## TiS3 (space group P21/m), Li substituting for Ti, 1 in 8
HSE06 results
remark: doubtful: it includes the strain energy of another functional's geometry
energy of substitution: 4.89 eV

## monoclinic Pt-Au-Zn compound Pt4AuZn10 (space group C2/m), neutral Zn interstitial (Zn_i), 45 atoms/cell
r2SCAN results
maximum host-atom displacement Δr_max: 0.314 Å

## trigonal Pd-Ni-In compound PdNi3In6 (space group P3m1), neutral interstitial C atom (C_i), pure-element reservoirs, 30-atom supercell
HSE06 results
remark: doubtful: it includes the strain energy of another functional's geometry
energy of formation: 3.80 eV

## orthorhombic GdMnGe2O7 (space group Cmme)
PBEsol results
a-axis lattice constant: 7.835 Å
lattice parameter b: 13.39 Å
c lattice constant: 4.759 Å

## orthorhombic barium strontium iron oxide BaSr2FeO5 (space group Immm)
PBEsol results
remark: doubtful; without LO-TO splitting
highest Γ-point phonon frequency: 537 1/cm

## monoclinic ordered LiAl0.5Ga0.5Se2 (space group C2)
PBEsol results
remark: doubtful: it relaxed to a cell whose proportions differ from the given one's by over 8%
average volume per atom: 23.2 Å³ per atom

## trigonal strontium magnesium copper silicide SrMgCu2Si2 (space group P-3m1), neutral antisite Cu on the Si sublattice (Cu_Si), 24 atoms/cell
PBEsol results
density of states within about 0.4 eV of the Fermi energy: 0.402 states/eV per atom

## rhombohedral Cu2Cr3SbS8 (space group R-3m)
LDA results
density of states within about 0.4 eV of the Fermi energy: 0.429 states/eV per atom
spin polarization ratio near the Fermi energy: 58.02 %
largest on-site spin moment: 2.553 μB

## triclinic MgHg2STeSe (space group P1)
PBEsol results
VRH shear modulus G: 14.16 GPa
Young's modulus (Voigt–Reuss–Hill average): 38.63 GPa
energy relative to the composition-weighted average of MgHg2STe2 and MgHg2SSe2 in their Cm forms: -9.157 meV per atom
Poisson's ratio (Voigt–Reuss–Hill average): 0.364
longitudinal wave velocity of the polycrystalline aggregate: 3.207 km/s
polycrystalline transverse sound velocity: 1.481 km/s

## trigonal lanthanum lutetium oxide La5LuO9 (space group P3m1), neutral O vacancy (V_O) (site 8 of 9), pure-element reservoirs, 45-atom supercell
SevenNet-l3i5 (machine-learned potential) results
energy of formation: 5.83 eV

## KRb2TiCl6 (space group R-3)
PET-OMat-S (machine-learned potential) results
average volume per atom: 31.6 Å³ per atom

## orthorhombic silver telluride Ag2Te3 (space group Immm), (001) surface plane, thickness t = 14.9 Å
HISS results
computed band gap Eg: 0.00 eV

## rhombohedral BeZn4S3Te2 (space group R3m), (11-20) surface plane, thickness t = 5.9 Å
PET-OMat-S (machine-learned potential) results
surface formation energy: 0.17 J/m2

## tetragonal Mg-La-Ga-Al compound MgLaGa2Al (space group I-4m2)
r2SCAN+D4+SOC results
density of states within about 0.4 eV of the Fermi energy: 0.404 states/eV per atom

## monoclinic K4AuCuAsP (space group Cm)
SCAN results
remark: doubtful: it includes the strain energy of another functional's geometry
energy relative to the composition-weighted average of K4AuCuAs2 and K4AuCuP2 in their C2/m forms: 0.658 meV per atom

## monoclinic TlHCl2 (space group P21/m), sheet, 3L
rVV10 results
conduction band minimum below the vacuum level: 3.66 eV

## monoclinic indium gallium aluminum antimonide InGaAl4Sb6 (space group Pm), neutral In vacancy (V_In), pure-element reservoirs, 48-atom supercell
PET-OMat-S+D3(BJ) (machine-learned potential) results
energy of formation: 1.75 eV

## monoclinic Ru-Rh compound Ru5Rh7 (space group P2/m)
vdW-DF results
density of states within about 0.4 eV of the Fermi energy: 1.092 states/eV per atom

## tetragonal strontium iridium tin antimonide SrIr2SnSb (space group P4/nmm), (100) surface plane, thickness t = 6.6 Å
HSE12s results
remark: doubtful: it includes the strain energy of another functional's geometry
surface formation energy: 1.00 J/m2

## rhombohedral tantalum niobium molybdenum carbide Ta2NbMoC3 (space group R3m), Zr atom occupying a Ta lattice site (Zr_Ta) (3-fold site), on 1 of 8 sublattice sites
r2SCAN+rVV10 results
density of states within about 0.4 eV of the Fermi energy: 0.387 states/eV per atom

## monoclinic Ba2GeO2S2 (space group P21/m), (010) surface plane, thickness t = 12.2 Å
PBEsol results
surface formation energy: 0.47 J/m2

## orthorhombic In5GaP3As3 (space group Pmm2)
HSE06 results
computed largest energy gap near the Fermi level: 0.868 eV
computed E_LUMO − E_HOMO: 0.868 eV

## orthorhombic Li-La-Sn compound LiLaSn2 (space group Cmcm), Lu atom occupying a La lattice site (Lu_La), 25% Lu doping
r2SCAN+SOC results
remark: doubtful: the cells may differ in a second way, such as a distortion that only some of them made, so their differences needn't come from the stated change
density of states within about 0.4 eV of the Fermi energy: 0.260 states/eV per atom

## orthorhombic ordered BeHg0.5Zn0.5Se0.5Te1.5 (space group Pmm2)
PET-MAD-S 1.6 (machine-learned potential) results
VRH shear modulus G: 27.79 GPa
Young's modulus (Voigt–Reuss–Hill average): 70.78 GPa
maximum zone-centre vibrational frequency of the computational cell: 469.0 1/cm
energy relative to the composition-weighted average of Hg3ZnSeTe3 and Be3ZnSeTe3 in their Pmm2 forms: 15.70 meV per atom
Poisson's ratio (Voigt–Reuss–Hill average): 0.274
longitudinal wave velocity of the polycrystalline aggregate: 3.839 km/s

## tetragonal ordered Sr0.5Ca0.5Mg3 (space group P4/mmm)
HSE06 results
computed band gap Eg: 0.00 eV

## tetragonal lanthanum copper phosphide LaCu2P2 (space group I4/mmm)
r2SCAN+SOC results
average volume per atom: 17.1 Å³ per atom

## triclinic Hf2TiPd2Ni2Sb4 (space group P1), Ag atom occupying a Ni lattice site (Ag_Ni) (site 1 of 2), on 1 of 6 sublattice sites
r2SCAN-L results
remark: doubtful: it includes the strain energy of another functional's geometry
energy of substitution: 1.54 eV

## MgAl2Se4 (space group P-42m), neutral Al-on-Mg antisite, 28-atom cell
HSE06 results
remark: doubtful
total spin moment ms of the cell: 0.500 μB
largest on-site spin moment: 0.010 μB

## LaPt4Zn (space group F-43m), neutral La vacancy, 24-atom cell, from the pure elements
r2SCAN+SOC results
remark: doubtful: it includes the strain energy of another functional's geometry
energy of formation: 3.45 eV

## hexagonal Ti-Cu-In compound Ti3Cu2In3 (space group P-62m)
PBEsol results
density of states within about 0.4 eV of the Fermi energy: 0.827 states/eV per atom
spin polarization ratio near the Fermi energy: -0.66 %
largest on-site spin moment: 0.018 μB

## monoclinic lanthanum platinum silicide La2PtSi2 (space group C2/m), neutral Pt vacancy (V_Pt), 30 atoms/cell
BEEF-vdW results
density of states within about 0.4 eV of the Fermi energy: 0.710 states/eV per atom

## RbBa2TaO5 (space group Immm), (100) surface, 6.1 Å film
HSE03 results
computed smallest direct gap: 2.882 eV